First-principles data

We ran DFT (PBEsol) on the Bi_Te defect in Pb3SSeTe (P3m1, trigonal) (1 out of 4) (remark: doubtful: it includes the strain energy of another functional's geometry) and found that its substitution energy is 1.5 eV.